Calculated properties

formula & symmetry & case & theory & result \\
\hline
SnTeSe & P3m1 & 3 + 3 superlattice & optPBE-vdW & density of states within about 0.4 eV of the Fermi level 0.420 states/eV per atom \\
tetragonal Tm2PdPtSb2 & P-4m2 & (1,1) superlattice & DFT (LDA) & density of states within about 0.4 eV of the Fermi level 3.308 states/eV per atom; spin polarisation near the Fermi level -85.18 %; largest spin moment on one atom 1.460 μB \\